Crystal & Case & Method & Shortest adsorbate–surface C–Cu distance [Å] & Largest change in carbon-carbon bond length on adsorption [Å] & Largest adsorption-induced change in C-H bond length [Å] \\
\hline
C$_{2}$H$_{5}$ adsorption complex on clean Cu(111) & undissociated, 1.14 molecules/nm² & r²SCAN+rVV10 & 2.19 & 0.057 & 0.027 \\